Simulation summary

1. elementary step HCOOH* → CHOH* + O* on (CH3)3CN-covered Mo(110) with 1.7 preadsorbed (CH3)3CN per nm², simulation cell of 1.75 nm² in the surface plane: harmonic transition-state theory on rev-vdW-DF2 (remark: this method missed its lab check on clean surfaces' barriers; any barrier to entering the layer is left out) log10 γ (reaction probability per gas-phase collision with the surface, no blocking by the layer, 300 °C) 0.0
2. HCOOH* decomposition to COOH* and H* on the (111) face of iridium carrying 3.1 acetylacetonate groups per square nanometer, 1.61 nm² cell, acac: acetylacetonate: harmonic transition-state theory on r2SCAN+rVV10//rev-vdW-DF2 (remark: the same calculation in rev-vdW-DF2 missed its lab check on clean surfaces' barriers; the layer has a lower arrangement that the search missed; counts from the reactant's rearranged layer; the top may be too high, as its layer is in a higher form than the reactant's; the search may have missed a lower arrangement of the layer; any barrier to entering the layer is left out) log10 γ (reaction probability per gas-phase collision with the surface, no blocking by the layer, 300 °C) -1.2
3. elementary step CH3CH2OH* → CH2CH2OH* + H* on CH2CHCHCH2-covered Ru(0001) with 2.0 preadsorbed CH2CHCHCH2 per nm², simulation cell of 1.02 nm² in the surface plane: harmonic transition-state theory on RPBE//rev-vdW-DF2 (remark: any barrier to entering the layer is left out) log10 γ (reaction probability per gas-phase collision with the surface, no blocking by the layer, 300 °C) -15.1
4. HCl(ads) → Cl(ads) + H(ads) on PtSi(011) (Si termination, axes b < a < c) with 10.1 F nm⁻² preadsorbed, simulation cell of 1.58 nm² in the surface plane: harmonic transition-state theory on rev-vdW-DF2 (remark: this method missed its lab check on clean surfaces' barriers; the layer has a lower arrangement that the search missed; the barrier may be far too high, as the path may not begin at the reactant's lowest pose; the surface itself rearranges; counts from the reactant's rearranged layer; the top may be too high, as its layer is in a higher form than the reactant's; may include a further rebuilding of the surface; the saddle is mainly another motion than the bond's breaking) log10 γ (reaction probability per gas-phase collision with the surface, no blocking by the layer, 300 °C) -6.4
5. the reaction Ni(EtCp)2* → Ni(EtCp)* + (EtCp)* on Ni/Si-terminated NiSi(111) precovered with 5.2 Cl per nm², 1.54 nm² cell: harmonic transition-state theory on rev-vdW-DF2 (remark: this method missed its lab check on clean surfaces' barriers; the layer rearranges into a higher form than its reference, and a lower one may exist; the search may have missed a lower arrangement of the layer; a lower path may have been missed; any barrier to entering the layer is left out; DFT didn't follow the whole path; the saddle is mainly another motion than the bond's breaking; may be too fast, as any rise to the separated fragments isn't counted) log10 γ (reaction probability per gas-phase collision with the surface, no blocking by the layer, 300 °C) -6.3
6. the reaction SiCl2* → SiCl* + Cl* on Si-terminated Mo3Si(110) precovered with 11.8 O per nm², 1.35 nm² cell: harmonic transition-state theory on RPBE//rev-vdW-DF2 (remark: the layer has a lower arrangement that the search missed; the saddle has no imaginary mode on a rigid slab; the surface itself rearranges; the layer rearranges into a higher form than its reference, and a lower one may exist; any barrier to entering the layer is left out) log10 γ (reaction probability per gas-phase collision with the surface, no blocking by the layer, 300 °C) -1.8
7. reaction Ni(CH2CHCH2)(Cp)* → Ni(cyclo[CCHCHCHCH])(CH2CHCH2)* + H* on Al/Ni-terminated NiAl(110) precovered with 2.1 CH3CH(CH2)CH3 per nm², simulation cell of 0.94 nm² in the surface plane: harmonic transition-state theory on RPBE//rev-vdW-DF2 (remark: may be too fast, as any rise to the separated fragments isn't counted) log10 γ (reaction probability per gas-phase collision with the surface, no blocking by the layer, 300 °C) -22.2
8. elementary step Al(CH3)2Cl* → Al(CH3)2* + Cl* on Al3Sc(111) (Al/Sc termination, Br precoverage 7.7 nm⁻²), simulation cell of 1.16 nm² in the surface plane: harmonic transition-state theory on rev-vdW-DF2 (remark: this method missed its lab check on clean surfaces' barriers; the saddle has no imaginary mode on a rigid slab; any barrier to entering the layer is left out; the saddle is mainly another motion than the bond's breaking; may be too fast, as any rise to the separated fragments isn't counted) log10 γ (reaction probability per gas-phase collision with the surface, no blocking by the layer, 300 °C) -11.2
9. reaction Rh(MeCp)(chd)* → Rh(cyclo[C(CH2)CHCHCHCH])(chd)* + H* on Rh(111) precovered with 7.6 CO per nm², 1.57 nm² cell, chd: 1,3-cyclohexadiene: harmonic transition-state theory on optB88-vdW//rev-vdW-DF2 (remark: the same calculation in rev-vdW-DF2 missed its lab check on clean surfaces' barriers; any barrier to entering the layer is left out; may be too fast, as any rise to the separated fragments isn't counted) log10 γ (reaction probability per gas-phase collision with the surface, no blocking by the layer, 300 °C) 0.0
10. dissociation of adsorbed SiHCl3 into adsorbed SiCl3 and H on the Si-terminated C54-TiSi2(111) surface precovered with 1.7 C6H6/nm², simulation cell of 1.82 nm² in the surface plane: harmonic transition-state theory on RPBE//rev-vdW-DF2 (remark: any barrier to entering the layer is left out; no saddle, as the path falls straight to the products; may be too fast, as any rise to the separated fragments isn't counted) log10 γ (reaction probability per gas-phase collision with the surface, no blocking by the layer, 300 °C) -7.5
11. reaction Ni(CH2CHCH2)2* → Ni(CH2CHCH2)* + CH2CHCH2* on Ni-terminated δ-Ni2Si(100) (axes b < a < c) precovered with 2.9 N(CH3)2 per nm², simulation cell of 1.05 nm² in the surface plane: harmonic transition-state theory on optB88-vdW//rev-vdW-DF2 (remark: the same calculation in rev-vdW-DF2 missed its lab check on clean surfaces' barriers; the layer rearranges into a higher form than its reference, and a lower one may exist; DFT didn't follow the whole path; may be too fast, as any rise to the separated fragments isn't counted) log10 γ (reaction probability per gas-phase collision with the surface, no blocking by the layer, 300 °C) 0.0
12. reaction AlH(CH3)2* → AlH(CH3)* + CH3* on Al-terminated RuAl(100) precovered with 3.1 (Cp) per nm², simulation cell of 1.61 nm² in the surface plane: harmonic transition-state theory on optB88-vdW//rev-vdW-DF2 (remark: the same calculation in rev-vdW-DF2 missed its lab check on clean surfaces' barriers; any barrier to entering the layer is left out; no saddle, and the path may rise further) log10 γ (reaction probability per gas-phase collision with the surface, no blocking by the layer, 300 °C) -3.6
13. SiH3CH3* → CH3* + SiH3* step on Si-terminated tetragonal-phase MoSi2(112) at an Cl pre-coverage of 8.1 nm⁻², simulation cell of 1.24 nm² in the surface plane: harmonic transition-state theory on r2SCAN+rVV10//rev-vdW-DF2 (remark: the same calculation in rev-vdW-DF2 missed its lab check on clean surfaces' barriers; the layer has a lower arrangement that the search missed; the surface itself rearranges; the layer rearranges into a higher form than its reference, and a lower one may exist; may include a further rebuilding of the surface) log10 γ (reaction probability per gas-phase collision with the surface, no blocking by the layer, 300 °C) -25.1
14. dissociation of adsorbed Si2H6 into 2 SiH3* on Si-terminated NiSi2(111) precovered with 5.2 CH2CHCH2 nm⁻², simulation cell of 1.15 nm² in the surface plane: harmonic transition-state theory on r2SCAN+rVV10//rev-vdW-DF2 (remark: the same calculation in rev-vdW-DF2 missed its lab check on clean surfaces' barriers; the layer has a lower arrangement that the search missed; the surface itself rearranges; counts from the reactant's rearranged layer; the search may have missed a lower arrangement of the layer; no saddle, and the path may rise further) log10 γ (reaction probability per gas-phase collision with the surface, no blocking by the layer, 300 °C) -22.7
15. surface step Cu(dmap)2* → Cu(CH3N(CH3)CH2C(CH3)O)(dmap)* + H* on the Al-terminated θ-CuAl2(001) surface with a precoverage of 2.7 C2H5 per nm², 1.83 nm² cell, dmap: 1-dimethylamino-2-propoxide: harmonic transition-state theory on optB88-vdW//rev-vdW-DF2 (remark: the same calculation in rev-vdW-DF2 missed its lab check on clean surfaces' barriers; may be too fast, as any rise to the separated fragments isn't counted; further bonds break past the saddle) log10 γ (reaction probability per gas-phase collision with the surface, no blocking by the layer, 300 °C) 0.0
16. surface reaction AlH(CH3)2* → Al(CH3)2* + H* on aluminum-terminated Al3Ti(110) precovered with 3.6 N(CH3)2/nm², simulation cell of 1.4 nm² in the surface plane: harmonic transition-state theory on RPBE//rev-vdW-DF2 (remark: the layer rearranges into a higher form than its reference, and a lower one may exist; any barrier to entering the layer is left out; only an estimate, as no saddle converged) log10 γ (reaction probability per gas-phase collision with the surface, no blocking by the layer, 300 °C) -7.2